Calculated properties

hexagonal In2Rh4LaCa [P-6m2, hexagonal], (11-20) surface, 11.3 Å thin film
functional: hybrid DFT (HSE06)
computed band gap E_g: 0.00 eV

Mo5Ag [P2/m], (100) surface, 5.3 Å film
functional: HISS
computed band gap E_g: 0.00 eV

monoclinic Al6Cu2NiPt [Cm, monoclinic], (010) surface, 8.3 Å thin film
functional: DFT (r2SCAN)
computed band gap E_g: 0.00 eV

tetragonal Ag4PdCa5 [P4/mmm, tetragonal], (110) surface, 10.2 Å thin film
functional: hybrid DFT (HSE06)
computed band gap E_g: 0.00 eV

Ti3Ir2Ge3 [P-62m]
functional: optB88-vdW
computed band gap E_g: 0.00 eV

CaAu2Si2 [I4/mmm], (100) surface, 10.8 Å film
functional: HSE12+SOC
computed band gap E_g: 0.00 eV

monoclinic Ni5FeMn4 [P2/m, monoclinic]
functional: DFT-PBEsol
computed band gap E_g: 0.00 eV

monoclinic Ac2SeSH2 [C2/m, monoclinic]
functional: DFT-PBEsol
computed band gap E_g: 2.16 eV

Ta3Si [I-4], (100) surface, 10.2 Å film
functional: hybrid DFT (HSE06)
computed band gap E_g: 0.00 eV
observed: bulk Ta3Si (A15, Pm-3n): band gap = 0 eV (a metal, no gap)

tetragonal cadmium selenide [P4_2/mnm, tetragonal], (100) surface, 11.1 Å thin film
functional: DFT-PBEsol
computed band gap E_g: 1.19 eV
observed: bulk CdSe (hexagonal, P63mc): band gap = 1.8 eV

orthorhombic Cu5Pd6V [Cmmm, orthorhombic], (010) surface, 5.8 Å thin film
functional: hybrid DFT (HSE06)
computed band gap E_g: 0.00 eV

orthorhombic RhCoMg2Si [Pmc2_1, orthorhombic]
functional: hybrid DFT (HSE06)
computed band gap E_g: 0.00 eV

trigonal Co3Zr2Hf [P-3m1, trigonal], (10-10) surface, 7.7 Å thin film
functional: hybrid DFT (HSE06)
computed band gap E_g: 0.00 eV

Cu2ZnSiO4 [C2/m], (010) surface, 7.0 Å film
functional: hybrid DFT (HSE06)
computed band gap E_g: 2.33 eV

orthorhombic Fe5Si [Cmmm, orthorhombic]
functional: hybrid DFT (HSE06)
computed band gap E_g: 0.00 eV

orthorhombic Mo6Nb5Ti [Immm, orthorhombic], (001) surface, 20.3 Å thin film
functional: hybrid DFT (HSE06)
computed band gap E_g: 0.00 eV

orthorhombic IrTaSi [Pnma, orthorhombic], (001) surface, 10.9 Å thin film
functional: hybrid DFT (HSE06)
computed band gap E_g: 0.00 eV

tetragonal Ni4Co3V [I4/mmm, tetragonal], (100) surface, 3.4 Å thin film
functional: PBEsol+DMFT
computed band gap E_g: 0.00 eV

NbFe2In [Fm-3m], (110) surface, 6.4 Å film
functional: HISS
computed band gap E_g: 0.00 eV

rhombohedral iridium trifluoride [R-3c, rhombohedral]
functional: hybrid DFT (HSE06)
computed band gap E_g: 3.21 eV

rhombohedral tin sesquioxide [R-3, rhombohedral]
functional: DFT (LDA)
computed band gap E_g: 2.37 eV

monoclinic Ga2Au4Ag4Sb [C2/m, monoclinic]
functional: hybrid DFT (HSE06)
computed band gap E_g: 0.00 eV

tetragonal In7Pd2Ca [I4/mmm, tetragonal], (100) surface, 9.2 Å thin film
functional: HSE12
computed band gap E_g: 0.00 eV

orthorhombic WNbTaSi6 [Fmm2, orthorhombic]
functional: HSE03
computed band gap E_g: 0.00 eV